Simulation summary

bare wurtzite ZnO(10-10), ordered monolayer of the alcohol C8H18O (R-OH → RO* + H*, R = octyl, H* on a surface anion), areal density 4.47 nm⁻², 3-molecule supercell; BEEF-vdW on rev-vdW-DF2 geometries (remark: not checked against measurements; protons moved, so the layer isn't quite the equation's product); average reaction energy per adsorbate (uncoated surface and gas as reference, negative = favourable): -1.55 eV
bare RuAl(110), ordered monolayer of the thiol C18H38S (R-SH → RS* + ½ H2, R = octadecyl), 3.19 molecules per nm², 2 per cell; optB88-vdW on rev-vdW-DF2 geometries (remark: not checked against measurements; r2SCAN+rVV10's magnetism here may be an artefact); average reaction energy per adsorbate (uncoated surface and gas as reference, negative = favourable): -4.10 eV
pristine (111) facet of Au, ordered monolayer of the alcohol C18H38O (R-OH → RO* + ½ H2, R = octadecyl), areal density 4.58 nm⁻², 1-molecule supercell; rev-vdW-DF2 (remark: not checked against measurements; without the herringbone reconstruction); average reaction energy per adsorbate (uncoated surface and gas as reference, negative = favourable): -0.65 eV; grafting energy per unit area from the vapour onto the ungrafted surface (negative = favourable): -3.0 eV/nm²; work function of the unfunctionalized surface: 5.44 eV
clean TiN(100) surface, ordered monolayer of the phosphonic acid C6H6F9O3P (R-PO(OH)2 → RPO3H* + ½ H2, R = 1H,1H,2H,2H-perfluorohexyl), areal density 3.74 nm⁻², 2-molecule supercell; optB88-vdW on rev-vdW-DF2 geometries (remark: not checked against measurements); average reaction energy per adsorbate (uncoated surface and gas as reference, negative = favourable): -3.97 eV